DFT results

When the reaction Ru(acac)2(CO)2* → Ru(CH3C(O)CHC(CH2)O)(acac)(CO)2* + H* on Ru(10-15) precovered with 1.2 acac per nm² (1.69 nm² cell, acac: acetylacetonate) is calculated with r²SCAN+rVV10//rev-vdW-DF2 (remark: the same calculation in rev-vdW-DF2 missed its lab check on clean surfaces' barriers), the ETS − EIS, with the adsorbed reactant as initial state is 0.18 eV. We ran optB88-vdW//rev-vdW-DF2 on the reaction (CH3)3CNH2* → CH3C(CH2)(CH3)NH2* + H* on Ir(111) precovered with 1.9 (MeCp) per nm² (1.61 nm² cell) (remark: the same calculation in rev-vdW-DF2 missed its lab check on clean surfaces' barriers) and found that its ETS − EIS, with the adsorbed reactant as initial state is 1.01 eV. When *AlH2I → *AlHI + *H on Ni2Al3(10-11) (Al-terminated) is calculated with optB88-vdW//rev-vdW-DF2 (remark: the same calculation in rev-vdW-DF2 missed its lab check), the ETS − EIS, with the adsorbed reactant as initial state is 0.56 eV and the ETS − E(gas-phase reactant) is -1.99 eV. When the reaction Rh(cod)(Cp)* → Rh(Cp)* + cod* on Rh(211) precovered with 11.2 H per nm² (1.78 nm² cell, cod: 1,5-cyclooctadiene) is calculated with rev-vdW-DF2 (remark: this method missed its lab check on clean surfaces' barriers; an adsorbate's ring lies on the surface, and has nearly left its metal; DFT didn't follow the whole path), the ETS − EIS, with the adsorbed reactant as initial state is 1.79 eV. When Al(N(CH3)2)2(C5H7O2)* → Al(N(CH3)2)2* + C5H7O2* on RuAl(110) (Al/Ru termination, C5H7O2 = acetylacetonate) (acac: acetylacetonate) is calculated with r²SCAN+rVV10//rev-vdW-DF2 (remark: the same calculation in rev-vdW-DF2 missed its lab check; the slab's lower magnetic state isn't used), the ETS − EIS, with the adsorbed reactant as initial state is 0.77 eV and the ETS − E(gas-phase reactant) is -2.59 eV. We ran RPBE//rev-vdW-DF2 on the reaction Al(dmap)Cl* → Al(dmap)* + Cl* on Al-terminated NiAl(100) (dmap: 1-dimethylamino-2-propoxide) and found that its ETS − EIS, with the adsorbed reactant as initial state is 0.06 eV. When the reaction Al(CH3CH(CH2)CH3)3* → Al(CH3CH(CH2)CH3)2* + CH3CH(CH2)CH3* on Al/Sc-terminated Al3Sc(111) precovered with 2.5 CH3CH(CH2)CH3 per nm² (periodic surface cell of 2.03 square nanometres) is calculated with optB88-vdW//rev-vdW-DF2 (remark: the same calculation in rev-vdW-DF2 missed its lab check on clean surfaces' barriers), the ETS − EIS, with the adsorbed reactant as initial state is 0.37 eV and the transition-state destabilization relative to the clean surface, both energies referenced to the gas (positive = less stable) is 0.27 eV. We ran r²SCAN+rVV10//rev-vdW-DF2 on the reaction MoO2I2* → MoOI2* + O* on Mo(321) precovered with 7.2 CO per nm² (1.11 nm² cell) (remark: the same calculation in rev-vdW-DF2 missed its lab check on clean surfaces' barriers; the layer rearranges into a higher form than its reference, and a lower one may exist; it may split as it lands; the saddle has no imaginary mode on a rigid slab; the surface itself rearranges) and found that its ETS − EIS, with the adsorbed reactant as initial state is 0.23 eV. We ran RPBE//rev-vdW-DF2 on the decomposition of surface-bound IrF6 to surface-bound IrF5 and F on Si-terminated IrSi(011) (b < a < c) bearing an Cl precoverage of 7.6 per nm² (periodic surface cell of 1.57 square nanometres) (remark: the barrier may be too high, as the path starts above the reactants' lowest state; the layer rearranges into a higher form than its reference, and a lower one may exist; the saddle is mainly another motion than the bond's breaking) and found that its ETS − EIS, with the adsorbed reactant as initial state is 0.37 eV. When SiH2I2* → SiH2I* + I* on CoSi(100) (Co/Si-terminated) with 2.6 nm⁻² of preadsorbed acetylacetonate (1.56 nm² cell, acac: acetylacetonate) is calculated with optB88-vdW//rev-vdW-DF2 (remark: the same calculation in rev-vdW-DF2 missed its lab check on clean surfaces' barriers; it may split as it lands), the ETS − EIS, with the adsorbed reactant as initial state is 0.21 eV. We ran optB88-vdW//rev-vdW-DF2 on the reaction AlCl3* → AlCl2* + Cl* on Al-terminated Al3Ti(110) precovered with 17.9 Ti per nm² (1.4 nm² cell) (remark: the same calculation in rev-vdW-DF2 missed its lab check on clean surfaces' barriers; the surface itself rearranges; the program warned about an electronic state; an adsorbed state may be short-lived; it may split as it lands) and found that its ETS − EIS, with the adsorbed reactant as initial state is 0.08 eV. When *HCO → *CO + *H on Mo5Si3(110) (Si-terminated) is calculated with rev-vdW-DF2 (remark: this method missed its lab check), the ETS − EIS, with the adsorbed reactant as initial state is 0.73 eV. When scission of Al(CH3)F* into AlF* and CH3* on Al-terminated ZrAl3 (110) in the D0₂₃ (ZrAl3-type) structure is calculated with RPBE//rev-vdW-DF2, the ETS − EIS, with the adsorbed reactant as initial state is 0.52 eV. We ran optB88-vdW//rev-vdW-DF2 on the decomposition of SiH2Cl* into SiHCl* and H* over Si/Ti-terminated TiSi2(131) in the C54 phase (lattice constants ordered a < b < c) (remark: the same calculation in rev-vdW-DF2 missed its lab check) and found that its ETS − EIS, with the adsorbed reactant as initial state is 0.38 eV. We ran rev-vdW-DF2 on Si3H8* scission to SiH3SiH2SiH2* + H* on Si-terminated CoSi2 (111) precovered by 4.0 C5H5 (Cp) nm⁻² (periodic surface cell of 1.49 square nanometres) (remark: this method missed its lab check on clean surfaces' barriers; the layer has a lower arrangement that the search missed) and found that its ETS − EIS, with the adsorbed reactant as initial state is 1.27 eV and its ETS − E(gas-phase reactant) is 0.67 eV. When the splitting of adsorbed SiH2F into adsorbed SiH2 and one fluorine adatom on the silicon-terminated (210) face of HfSi (axis lengths b < c < a) is calculated with optB88-vdW//rev-vdW-DF2 (remark: the same calculation in rev-vdW-DF2 missed its lab check), the ETS − EIS, with the adsorbed reactant as initial state is 0.22 eV. We ran rev-vdW-DF2 on the reaction Hf(CH3O)(MeCp)2(CH2)* → Hf(CH3O)(MeCp)2* + CH2* on Hf/N-terminated HfN(100) (remark: this method missed its lab check; only an estimate, as no saddle converged) and found that its ETS − EIS, with the adsorbed reactant as initial state is 1.47 eV. When the surface reaction SiH3CH2CHCH2(a) → CH2CHCH2(a) + SiH3(a) on NiSi(010) terminated by both Ni and Si atoms (cell with b < a < c) is calculated with RPBE//rev-vdW-DF2 (remark: a much lower path may exist), the ETS − EIS, with the adsorbed reactant as initial state is 1.37 eV and the ETS − E(gas-phase reactant) is -0.02 eV. When the reaction Al(CH3)I2* → AlI2* + CH3* on Al/Cu-terminated η2-CuAl(001) (axes b < c < a) is calculated with r²SCAN+rVV10//rev-vdW-DF2 (remark: the same calculation in rev-vdW-DF2 missed its lab check), the ETS − EIS, with the adsorbed reactant as initial state is 0.62 eV and the ETS − E(gas-phase reactant) is -1.76 eV. When the reaction CH3CH2CH2CH2* → CH3CH2CH2CH* + H* on Si-terminated TiSi(210) (axes b < c < a) is calculated with rev-vdW-DF2 (remark: this method missed its lab check; the barrier may be too low, as DFT didn't follow the whole path), the ETS − EIS, with the adsorbed reactant as initial state is 0.69 eV. When MoF6* → MoF5* + F* on Si-terminated tetragonal MoSi2(112) with 7.3 F/nm² preadsorbed (periodic surface cell of 1.24 square nanometres) is calculated with r²SCAN+rVV10//rev-vdW-DF2 (remark: the same calculation in rev-vdW-DF2 missed its lab check on clean surfaces' barriers; the surface itself rearranges; the layer rearranges into a higher form than its reference, and a lower one may exist; may include a further rebuilding of the surface; the saddle is mainly another motion than the bond's breaking), the ETS − EIS, with the adsorbed reactant as initial state is 0.18 eV. When CH3CH(CH3)OH* dissociation to CH3CH(CH3)O* + H* at the (0001) surface of cobalt is calculated with r²SCAN+rVV10//rev-vdW-DF2 (remark: the same calculation in rev-vdW-DF2 missed its lab check), the ETS − EIS, with the adsorbed reactant as initial state is 0.71 eV and the ETS − E(gas-phase reactant) is -0.13 eV. We ran optB88-vdW//rev-vdW-DF2 on the reaction TaI5* → TaI4* + I* on Si-terminated TaSi2(10-12) precovered with 13.8 H per nm² (1.53 nm² cell) (remark: the same calculation in rev-vdW-DF2 missed its lab check on clean surfaces' barriers; the surface itself rearranges; the layer rearranges into a higher form than its reference, and a lower one may exist) and found that its ETS − EIS, with the adsorbed reactant as initial state is 1.20 eV and its ETS − E(gas-phase reactant) is -0.26 eV. When the reaction CH3C(C)O* → CH3CO* + C* on Pt(111) is calculated with rev-vdW-DF2 (remark: this method missed its lab check), the ETS − EIS, with the adsorbed reactant as initial state is 1.02 eV.